First-principles data

formula; symmetry; functional; result
ordered Mg0.25Zn0.75Te; P-4m2; r²SCAN+rVV10; "density 5.17 g/cm³; formation energy ΔEcp relative to the most competing phases 9 meV per atom; cohesive energy 2.76 eV/atom"
Ag3BiS2Cl2; R-3m; hybrid DFT (HSE06); computed direct band gap 2.04 eV
Fe3Ni5Si6B2; P1; DFT (r2SCAN); formation energy from the elements -0.3 eV/atom
Zr3O4TeS; P4/nmm; r²SCAN+rVV10; computed band gap 1.0 eV